Within HSE06+D3, the bismuth scandium oxide BiScO4 [P2/c, #13] is found to have a total magnetic moment per atom of 0.00 μB per atom.
the calcium lutetium zirconium nitride CaLu2ZrN4 [Cmmm, #65] was studied in r2SCAN, where its total magnetic moment per atom equals 0.00 μB per atom.
Within r2SCAN, Ca2NbO4Cl [Pbcm, #57] is found to have a total magnetic moment per atom of 0.00 μB per atom.
Within r2SCAN, Zr2Nb3Re intermetallic [R-3m, #166] is found to have a total magnetic moment per atom of 0.00 μB per atom.
ZrFe2P2 [I4/mmm] was studied in r2SCAN (remark: the magnetic order is undecided), where its total magnetic moment per atom equals 0.00 μB per atom.
Within r2SCAN, MnSiB [P2_1/m, #11] (remark: the magnetic order is undecided) is found to have a total magnetic moment per atom of 0.00 μB per atom.
Within r2SCAN, the terbium iridium phosphide Tb16IrP15 [Im-3m, #229] (remark: 4f moments left out) is found to have a total magnetic moment per atom of 0.00 μB per atom.
the copper aluminum germanide Cu24Al7Ge [Imm2, #44] was studied in r2SCAN, where its total magnetic moment per atom equals 0.00 μB per atom.